{"compound": "scheelite-type HfSiO4", "space_group": "I41/a", "method": "DFT (r2SCAN)", "remark": "doubtful: two programs disagree under PBEsol", "c [Å]": 10.46, "experiment": "a = 4.719, c = 10.433 Å (scheelite type)"}
{"compound": "SrAg2PbS4", "space_group": "I-42m", "system": "-1.5% uniaxial strain along [100]", "method": "DFT (r2SCAN)", "c [Å]": 7.826, "theoretical density [g cm⁻³]": 5.610, "mean NN distance [Å]": 2.600, "smallest first-neighbour distance of sulfur [Å]": 2.474, "first-shell S bond distance (max.) [Å]": 2.479, "mean ε_trans [%]": 0.522}